Computed values

a mean-field microkinetic model on r²SCAN+rVV10//rev-vdW-DF2 (worse than guessing on published processes) gives thermal ALD of Mo on Mo(110) from MoF5, then SiH(CH3)3 (doses: 10 Pa for 2 s then 100 Pa for 10 s, with 5 s purges) (remark: this model missed its lab check; saturation is unsure, as dense layers rebuild the surface; no growth of Mo, with solid C favoured; that may be false, as this functional puts deposition too far uphill; the outcome rests on a by-product's vapour pressure, which is very unsure) a net GPC (Mo, 200 °C) of 0.00 atoms/nm².